First-principles data

According to DFT-LDA, K4SeSO6 [P3m1, trigonal] has an electron effective mass of 1.91 m_e.
According to RPA@r2SCAN, Nb3B2 [P4/mbm] (remark: doubtful: it includes the strain energy of another functional's geometry) has a formation energy of -0.7 eV/atom.
At the optB86b-vdW level, Rh4SbAs3Se4 [R3, rhombohedral] (remark: doubtful: it includes the strain energy of another functional's geometry) shows an energy of mixing from RhSbSe and RhAsSe in the P213 structure of 18.02 meV/atom.
At the rev-vdW-DF2+SOC level, NbAl2Mn3 [P4/mmm, tetragonal] (at the lattice parameters of HfAl2Mn3) shows a density of states within about 0.2 eV of the Fermi level of 1.107 states/eV per atom and a largest orbital moment on one atom, in size of 0.031 μB.
According to vdW-DF3-opt1, TiSnTe4 [P3m1, trigonal] has a volume of 29 Å³/atom.
At the vdW-DF3-opt1 level, CrAl4 [Im-3m, cubic] shows a shear modulus (Hill average) of 68.63 GPa, a Young's modulus (Hill average) of 164.7 GPa, an elastic constant C11 of 195.8 GPa, an elastic constant C12 of 39.29 GPa, an elastic constant C44 of 62.88 GPa and a highest zone-centre vibration of the computed cell of 418.3 cm⁻¹.
Experimentally, unstrained Sb2Se3 (orthorhombic, Pnma) has a smallest direct gap of 1.17 eV (298 K). According to RS-DDH, orthorhombic antimony selenide [Pnma, orthorhombic] (ε_biax = -3% in the (100) plane, all other strains zero) has a theoretical smallest direct gap of 1.224 eV.
According to AM05, SnCuGe [F-43m, cubic] has a lowest optical phonon at the zone centre (negative if imaginary) of 122.5 cm⁻¹.